DFT results

r2SCAN run on Na3RhF6 (space group C2/m) finished: magnetic moment per atom = 0.00 μB/atom
r2SCAN+U run on Mn2MoF7 (space group P-1, triclinic) finished: calculated density = 4.23 g/cm³, formation energy ΔEcp relative to the most competing phases = 67 meV/atom
r2SCAN run on Mn6PtGe (space group I422, tetragonal) finished: maximum local magnetic moment = 3.75 Bohr magnetons, magnetization = 0.00 T, abs((N_↑ − N_↓)/(N_↑ + N_↓)) at EF = 0.0 %, ferromagnetic stabilization energy relative to the lowest competing magnetic order = -106 meV per magnetic atom
PBE run on V5C4P (space group P-6m2, hexagonal) finished: bulk modulus B0 = 266 GPa
PBE run on V5ZnB4 (space group P4/m, tetragonal) finished: enthalpy of formation = -0.60 eV per atom
r2SCAN run on AuTl (space group P63/mmc) finished: calculated bandgap = 0.00 eV; vs expt.: AuTl (phase not stated): band gap = 0 eV (a metal, no gap)
r2SCAN+rVV10 run on W3TeSe2S3 (space group Cmc2_1, orthorhombic) finished: mean atomic volume = 20.5 Å3/atom
r2SCAN run on RaAc2AgO5 (space group P4/mbm, tetragonal) finished: calculated density = 9.07 g/cm³, formation energy ΔEcp relative to the most competing phases = 51 meV/atom, atomization energy per atom = 5.48 eV per atom
r2SCAN run on CsCoO2 (space group Cmce) finished: largest altermagnetic band splitting = 0.01 eV, average altermagnetic (AM) splitting of opposite-spin bands = 0.002 eV, E(lowest non-altermagnetic order) − E(lowest altermagnetic order) = 0.0 meV per magnetic atom
r2SCAN run on MAX-phase Ti2GaC finished: mean atomic volume = 13.6 Å3/atom
r2SCAN run on VBC (space group Cmcm) finished: magnetic moment per atom = 0.00 μB/atom
vdW-DF3-opt2 run on SrCaF4 (space group R-3m, rhombohedral) finished: mean atomic volume = 14.8 Å3/atom
HSE06 run on BaCa2Br6 (space group Pnma, orthorhombic) finished: calculated bandgap = 5.94 eV
PBE run on K2FeCl6 (space group Fm-3m) finished: enthalpy of formation = -1.28 eV per atom
r2SCAN+rVV10 run on Na2W4O13 (space group P-1, triclinic) finished: shear modulus G = 32 GPa, E-modulus = 83 GPa
rev-vdW-DF2 run on Ge2As (space group R-3m, rhombohedral) finished: enthalpy of formation = 0.01 eV per atom